Task: estimate the r2SCAN+rVV10 result for a NbI3Cl(11-1) slab (space group C2/m).
Answer: VBM depth below vacuum 6.50 eV

Task: estimate the DFT (r2SCAN) result for the (110) surface of LiGaO2 (space group Pna21).
Answer: VBM depth below vacuum 5.16 eV

Task: estimate the r2SCAN+rVV10 result for the (102) surface of ZnIn2SnP4 (space group I-42m).
Answer: VBM depth below vacuum 5.37 eV

Task: estimate the DFT (r2SCAN) result for a zircon-type yttrium orthovanadate(100) slab.
Answer: VBM depth below vacuum 7.57 eV

Task: estimate the DFT (r2SCAN) result for the (103) surface plane of BeAl2S4 (beryllium aluminum sulfide) (space group I-42m).
Answer: VBM depth below vacuum 7.15 eV

Task: estimate the DFT (r2SCAN) result for the (0001) surface plane of Ga4Al2O9 (gallium aluminum oxide) (space group P-3c1).
Answer: VBM depth below vacuum 6.82 eV

Task: estimate the DFT (r2SCAN) result for the (110) surface plane of CuInSnSe4 (copper indium tin selenide) (space group Imma).
Answer: VBM depth below vacuum 5.49 eV

Q: What does DFT (r2SCAN) give for the (011) surface of CsSbTeO6 (space group Imma)?
A: The VBM depth below vacuum is 4.14 eV.

Task: estimate the DFT (r2SCAN) result for the (001) surface of BiCuPdSe3 (space group P212121).
Answer: VBM depth below vacuum 5.22 eV

Q: What does DFT (r2SCAN) give for a M-yttrium tantalate(010) slab?
A: The VBM depth below vacuum is 7.88 eV.

Task: estimate the DFT (r2SCAN) result for the (101) surface of marcasite-type RuTe2 (space group Pnnm).
Answer: VBM depth below vacuum 4.82 eV

Q: What does DFT (r2SCAN) give for the (110) surface plane of In2Ge2O7 (indium germanate) (space group C2/m)?
A: The VBM depth below vacuum is 7.68 eV.

Q: What does DFT (r2SCAN) give for the (110) surface of Sr3Bi5O12 (space group Ia-3d)?
A: The VBM depth below vacuum is 4.44 eV.

Q: What does r2SCAN+rVV10 give for the (10-10) surface plane of SrIn12O19 (strontium indium oxide) (space group P63/mmc)?
A: The VBM depth below vacuum is 5.39 eV.

Q: What does DFT (r2SCAN) give for the (11-24) surface plane of KCuTe (potassium copper telluride) (space group P63/mmc)?
A: The VBM depth below vacuum is 3.65 eV.

Q: What does DFT (r2SCAN) give for an AgCu2PSe4(001) slab (space group I-42m)?
A: The VBM depth below vacuum is 5.04 eV.